DFT results

β-Ga2O3 [C2/m], C on O's site next to interstitial H, on the O site with 3 Ga neighbours at a mean 1.91 Å, net spin 1 μB at charge 0 and 0 μB at charge -1 | HISS (remark: one charge is never the lowest (negative U); such barriers missed their lab check, and real ones can be far lower) | classical capture barrier from the configuration-coordinate curves (electron capture at charge 0): 0.19 eV | Marcus capture barrier (electron capture at charge 0): 0.20 eV